Calculated properties

[DFT-r2SCAN] theta-alumina, silicon substituting for aluminum (Si_Al), Al site with 4 O ligands, mean bond length 1.77 Å, net spin moment 1 μB when the charge is 0 and 0 μB when it is -1 (remark: one charge is never the lowest (negative U)): total mass-weighted distortion ΔQ (0/-1) = 1.66 amu^½ Å, maximum displacement of any atom between the q = 0 and q = -1 geometries = 0.15 Å
[DFT-HSE06] rutile TiO2 (space group P42/mnm), Hg on Ti's site, net spin 0 μB at charge 0 and 1 μB at charge -1, in a metastable form at charge -1 (remark: one charge is never the lowest (negative U); depends on the cell's size): total mass-weighted distortion ΔQ (0/-1) = 1.77 amu^½ Å, maximum displacement of any atom between the q = 0 and q = -1 geometries = 0.10 Å